Compound, Symmetry, Functional, Result
NiAlCrO4, "P4_1, tetragonal", r2SCAN+U, effective density of states for holes at room temperature 1.2e+21 cm⁻³; VB1–VB2 splitting in the spin channel of the VBM 0.00 eV; absolute VBM↑–VBM↓ separation 0.71 eV
C6H4Cl2CuN2, "P2_1/c, monoclinic", r2SCAN+rVV10, effective density of states for holes at room temperature 1.8e+20 cm⁻³; VB1–VB2 splitting in the spin channel of the VBM 0.00 eV; absolute VBM↑–VBM↓ separation 0.14 eV
K4La3PuTe8, R-3m, r2SCAN+rVV10, effective density of states for holes at room temperature 4.8e+19 cm⁻³; VB1–VB2 splitting in the spin channel of the VBM 0.00 eV; absolute VBM↑–VBM↓ separation 0.40 eV
C14H10CuN6O4, "Cc, monoclinic", r2SCAN+rVV10, effective density of states for holes at room temperature 1.2e+20 cm⁻³; VB1–VB2 splitting in the spin channel of the VBM 0.44 eV; absolute VBM↑–VBM↓ separation 0.48 eV
CrTiF6, C2/m, r2SCAN+U, effective density of states for holes at room temperature 1.6e+21 cm⁻³; VB1–VB2 splitting in the spin channel of the VBM 2.11 eV
NaSn2MoF8, "P-1, triclinic", r2SCAN+U, effective density of states for holes at room temperature 1.3e+20 cm⁻³; VB1–VB2 splitting in the spin channel of the VBM 0.22 eV; absolute VBM↑–VBM↓ separation 0.78 eV
Cs2LiNp2S6, "C2/m, monoclinic", r2SCAN+rVV10, effective density of states for holes at room temperature 9.9e+19 cm⁻³; VB1–VB2 splitting in the spin channel of the VBM 0.01 eV; absolute VBM↑–VBM↓ separation 1.02 eV
CsTiP2O7, "P2_1/c, monoclinic", r2SCAN+U, effective density of states for holes at room temperature 1.2e+21 cm⁻³; VB1–VB2 splitting in the spin channel of the VBM 0.00 eV; absolute VBM↑–VBM↓ separation 2.48 eV
K3LiU3S8, "R-3m, rhombohedral", r2SCAN+rVV10, effective density of states for holes at room temperature 5.7e+20 cm⁻³; VB1–VB2 splitting in the spin channel of the VBM 0.00 eV; absolute VBM↑–VBM↓ separation 1.39 eV
AgNiCrF6, P-31c, r2SCAN+U, effective density of states for holes at room temperature 9.9e+20 cm⁻³; VB1–VB2 splitting in the spin channel of the VBM 0.00 eV; absolute VBM↑–VBM↓ separation 0.07 eV
Rb3NpPu2S6, "C2/m, monoclinic", r2SCAN+rVV10, effective density of states for holes at room temperature 6.2e+19 cm⁻³; VB1–VB2 splitting in the spin channel of the VBM 0.08 eV; absolute VBM↑–VBM↓ separation 2.01 eV
CeCrS3, "Pnma, orthorhombic", r2SCAN, effective density of states for holes at room temperature 3.6e+20 cm⁻³; VB1–VB2 splitting in the spin channel of the VBM 0.01 eV; absolute VBM↑–VBM↓ separation 0.03 eV
Rb4KPu3O12, "Im-3m, cubic", r2SCAN, effective density of states for holes at room temperature 1.9e+20 cm⁻³; VB1–VB2 splitting in the spin channel of the VBM 0.01 eV; absolute VBM↑–VBM↓ separation 0.89 eV
Ba2SrCr2O8, "P1, triclinic", r2SCAN+U, effective density of states for holes at room temperature 3.1e+20 cm⁻³; VB1–VB2 splitting in the spin channel of the VBM 0.07 eV; absolute VBM↑–VBM↓ separation 2.38 eV
V2O2(CN2), "P-3m1, trigonal", r2SCAN, effective density of states for holes at room temperature 2.9e+20 cm⁻³; VB1–VB2 splitting in the spin channel of the VBM 0.00 eV; absolute VBM↑–VBM↓ separation 2.00 eV
CuCrAsO6, "P4_2nm, tetragonal", r2SCAN+U, effective density of states for holes at room temperature 3.5e+20 cm⁻³; VB1–VB2 splitting in the spin channel of the VBM 0.00 eV; absolute VBM↑–VBM↓ separation 0.42 eV
EuTi(BO3)2, "R-3, rhombohedral", r2SCAN, effective density of states for holes at room temperature 2.6e+21 cm⁻³; VB1–VB2 splitting in the spin channel of the VBM 0.00 eV
C14H11EuN2O11, "P-1, triclinic", r2SCAN+rVV10, effective density of states for holes at room temperature 4.9e+20 cm⁻³; VB1–VB2 splitting in the spin channel of the VBM 0.00 eV; absolute VBM↑–VBM↓ separation 0.12 eV
EuInBr3, "Cmcm, orthorhombic", r2SCAN+rVV10, effective density of states for holes at room temperature 3.2e+21 cm⁻³; VB1–VB2 splitting in the spin channel of the VBM 0.00 eV; absolute VBM↑–VBM↓ separation 2.43 eV
Rb4ScNp3S8, R-3m, r2SCAN+rVV10, effective density of states for holes at room temperature 5.6e+19 cm⁻³; VB1–VB2 splitting in the spin channel of the VBM 0.00 eV; absolute VBM↑–VBM↓ separation 2.18 eV
KNp(AsO4)2, C2/m, r2SCAN, effective density of states for holes at room temperature 4.3e+20 cm⁻³; VB1–VB2 splitting in the spin channel of the VBM 0.46 eV; absolute VBM↑–VBM↓ separation 0.78 eV
V3O4F2, "C2/m, monoclinic", r2SCAN+U, effective density of states for holes at room temperature 1.6e+20 cm⁻³; VB1–VB2 splitting in the spin channel of the VBM 0.01 eV; absolute VBM↑–VBM↓ separation 0.41 eV
Na3Mn3GeO8, C2/m, r2SCAN+U, effective density of states for holes at room temperature 3.4e+20 cm⁻³; VB1–VB2 splitting in the spin channel of the VBM 0.03 eV; absolute VBM↑–VBM↓ separation 0.18 eV
NaPuTeSe, "R3m, rhombohedral", r2SCAN+rVV10, effective density of states for holes at room temperature 2.2e+19 cm⁻³; VB1–VB2 splitting in the spin channel of the VBM 0.08 eV; absolute VBM↑–VBM↓ separation 0.89 eV
CrGeIrO6, "P4_2nm, tetragonal", r2SCAN+U, effective density of states for holes at room temperature 1.9e+20 cm⁻³; VB1–VB2 splitting in the spin channel of the VBM 0.00 eV; absolute VBM↑–VBM↓ separation 0.06 eV
Cs3LiPu2Se6, C2/m, r2SCAN+rVV10, effective density of states for holes at room temperature 4.8e+20 cm⁻³; VB1–VB2 splitting in the spin channel of the VBM 0.00 eV; absolute VBM↑–VBM↓ separation 0.54 eV
MgNpCl6, "R-3, rhombohedral", r2SCAN+rVV10, effective density of states for holes at room temperature 1.5e+21 cm⁻³; VB1–VB2 splitting in the spin channel of the VBM 0.00 eV; absolute VBM↑–VBM↓ separation 0.90 eV
CaNi2TeO6, "R3, rhombohedral", r2SCAN+U, effective density of states for holes at room temperature 1.7e+21 cm⁻³; VB1–VB2 splitting in the spin channel of the VBM 0.00 eV; absolute VBM↑–VBM↓ separation 0.10 eV
K3UCl7, Cm, r2SCAN+U, effective density of states for holes at room temperature 9.5e+20 cm⁻³; VB1–VB2 splitting in the spin channel of the VBM 0.07 eV; absolute VBM↑–VBM↓ separation 0.40 eV
MnO2, Fd-3m, r2SCAN+U, effective density of states for holes at room temperature 1.9e+21 cm⁻³; VB1–VB2 splitting in the spin channel of the VBM 0.00 eV; absolute VBM↑–VBM↓ separation 0.25 eV
Bi3MnO6, "Cmc2_1, orthorhombic", r2SCAN+U, effective density of states for holes at room temperature 5.8e+19 cm⁻³; VB1–VB2 splitting in the spin channel of the VBM 0.03 eV; absolute VBM↑–VBM↓ separation 0.55 eV
MnF5, "Pbcm, orthorhombic", r2SCAN+U+rVV10, effective density of states for holes at room temperature 1.2e+20 cm⁻³; VB1–VB2 splitting in the spin channel of the VBM 0.00 eV; absolute VBM↑–VBM↓ separation 0.57 eV